Formula, Space group, Theory, Result
Sc3Sb2, R-3m, MACE-MPA-0 (machine-learned potential), E_f -0.64 eV/atom
Pd₂InCu₃, P4/mmm, DFT-PBEsol, wavenumber of the lowest-lying optical phonon at the Brillouin zone centre (negative if imaginary) 92.92 1/cm